First-principles data

LaRuPb (P4/nmm, #129)
functional: DFT-HSE06
theoretical band gap: 0.00 eV

Fe2RhCo2NiGa2 (P-4m2, #115)
functional: DFT-HSE06
theoretical band gap: 0.00 eV

Ba2P2O5 (P4/mmm, #123)
functional: WC
theoretical band gap: 0.00 eV

CuGaSi2O6 (R3, #146), at 10 GPa
functional: DFT-HSE06
theoretical band gap: 2.85 eV

2H-tungsten ditelluride (P63/mmc, #194)
functional: DFT-HSE06
theoretical band gap: 1.26 eV
measured: WTe2 (1T', 6-layer polytype): band gap 0.06 eV (quantum spin Hall monolayer on bilayer graphene/6H-SiC, ARPES)

Sn3Si5 (Pmm2, #25)
functional: r²SCAN0
theoretical band gap: 1.08 eV

Mg2CdHgTe4 (I-4, #82), -1.5% (001) biaxial strain
functional: DD-RSH-CAM
theoretical band gap: 2.06 eV

Rh2Co7Ni (P3m1, #156), at 20 GPa
functional: DFT-r2SCAN
theoretical band gap: 0.00 eV